DFT results

PBEsol run on zirconium titanium nitride (Zr4TiN5) (#166), -0.5% equibiaxial strain in (0001) finished: calculated band-gap energy = 0.00 eV
PET-OMAD-S (machine-learned potential) run on Ba4PbSn5O15 (P4/mmm), +2% biaxial strain in the (001) plane finished: average volume per atom = 14.3 Å³ per atom
PBEsol run on HgZnS2 (P3m1), P3m1 order with 12% unlike pairs finished: calculated band-gap energy = 0.00 eV
revPBE run on NaInClI (#123) finished: average volume per atom = 38.0 Å³ per atom